Computed values

Crystal & Case & Method & Result \\
\hline
HfO$_2$ + 6.25 at.% Al (cation basis), orthorhombic Pbca, antipolar, with 1.56% of O sites empty to balance the dopant charge & in-plane lattice fixed to the polar phase's (111) plane at +3% biaxial strain, most stable orientation of this phase, one Hf$_{30}$Al$_2$O$_{63}$ special quasirandom structure & r2SCAN+rVV10 & ECN(Al) 4.8; mean Al bond length 1.914 Å; ECN(Hf) 6.6; mean Hf bond length 2.142 Å; ECN(O) 3.3; mean O bond length 2.126 Å \\
layered hexagonal (held flat) AlN with Mg on 12.5% of the cation sites and Sn on 12.5% of the cation sites & stress-free, one quasi-random Al36Mg6Sn6N48 cell & r2SCAN+rVV10 & ECN(Al) 4.4; mean Al bond length 1.951 Å; ECN(Sn) 4.7; mean Sn bond length 2.079 Å; ECN(Mg) 4.8; mean Mg bond length 2.095 Å \\
h-BN-like AlN with 16.7% Lu substitution on the cation sublattice, layers constrained to be planar & pinned to the wurtzite polymorph's (0001) surface mesh, biaxial in-plane strain of +2%, cation disorder from a single Al$_{40}$Lu$_8$N$_{48}$ SQS & r2SCAN+rVV10 & ECN(Al) 3.8; mean Al bond length 1.887 Å; ECN(Lu) 4.7; mean Lu bond length 2.136 Å; ECN(N) 3.7; mean N bond length 1.910 Å \\
sphalerite-structure AlN:Er (41.7 at.% of cations) & fully relaxed Al$_{28}$Er$_{20}$N$_{48}$ supercell, one special quasi-random structure & r2SCAN+rVV10 & ECN(Al) 4.0; mean Al bond length 1.926 Å; ECN(Er) 4.0; mean Er bond length 2.213 Å; ECN(N) 3.4; mean N bond length 1.990 Å \\
P42/nmc tetragonal ZrO$_2$, Al on 6.25% of cation sites, compensating O vacancies on 1.56% of O sites & in-plane lattice fixed to the polar phase's (111) plane at -1% biaxial strain, most stable orientation of this phase, one Zr$_{30}$Al$_2$O$_{63}$ special quasirandom structure & r2SCAN+rVV10 & ECN(Al) 4.0; mean Al bond length 1.819 Å; ECN(Zr) 6.5; mean Zr bond length 2.143 Å; ECN(O) 3.1; mean O bond length 2.115 Å \\
AlN (wurtzite) & -2% biaxial strain in the (0001) plane of the film & r2SCAN+rVV10 & ECN(Al) 4.0; mean Al bond length 1.869 Å; ECN(N) 4.0; mean N bond length 1.869 Å \\
P21/c ZrO$_2$ with 6.25% of the cations replaced by Al and 6.25% by Ta & fully relaxed Zr$_{28}$Al$_2$Ta$_2$O$_{64}$ supercell, one special quasi-random structure & r2SCAN+rVV10 & ECN(Al) 5.4; mean Al bond length 1.948 Å; ECN(Zr) 6.6; mean Zr bond length 2.133 Å; ECN(Ta) 6.6; mean Ta bond length 2.039 Å \\
wurtzite AlN containing 16.7 at.% yttrium relative to total cations & fully relaxed Al$_{40}$Y$_8$N$_{48}$ supercell, one special quasi-random structure & r2SCAN+rVV10 & ECN(Al) 4.0; mean Al bond length 1.907 Å; ECN(Y) 4.0; mean Y bond length 2.208 Å; ECN(N) 3.7; mean N bond length 1.924 Å \\
wurtzite AlN with Sc on 27.1% of the cation sites & (0001) film at +1% biaxial strain, one quasi-random Al35Sc13N48 cell & r2SCAN+rVV10 & ECN(Al) 4.0; mean Al bond length 1.910 Å; ECN(Sc) 4.0; mean Sc bond length 2.081 Å; ECN(N) 3.8; mean N bond length 1.941 Å \\
polar orthorhombic (space group No. 29) HfO$_2$ with Al on 6.25% of cation sites, compensating V_O on 1.56% and uncompensated V_O on 3.12% of O sites & fully relaxed Hf$_{30}$Al$_2$O$_{61}$ supercell, one special quasi-random structure & r2SCAN+rVV10 & ECN(Al) 5.1; mean Al bond length 1.895 Å; ECN(Hf) 6.4; mean Hf bond length 2.124 Å; ECN(O) 3.3; mean O bond length 2.105 Å \\
h-BN-like Al$_{0.67}$Sc$_{0.33}$N with 8.33% Ga substitution on the cation sublattice, layers constrained to be planar & pinned to the wurtzite polymorph's (0001) surface mesh, biaxial in-plane strain of +2%, cation disorder from a single Al$_{28}$Sc$_{16}$Ga$_4$N$_{48}$ SQS & r2SCAN+rVV10 & ECN(Al) 4.0; mean Al bond length 1.912 Å; ECN(Sc) 4.6; mean Sc bond length 2.076 Å; ECN(Ga) 3.7; mean Ga bond length 1.935 Å \\
aluminum-doped Hf$_{0.5}$Zr$_{0.5}$O$_2$, monoclinic P21/c polymorph, 12.5% cation-site substitution, 3.12% of O sites vacant as compensation & fully relaxed Hf$_{14}$Zr$_{14}$Al$_4$O$_{62}$ supercell, one special quasi-random structure & r2SCAN+rVV10 & ECN(Al) 5.3; mean Al bond length 1.913 Å; ECN(Hf) 6.5; mean Hf bond length 2.111 Å; ECN(Zr) 6.5; mean Zr bond length 2.129 Å \\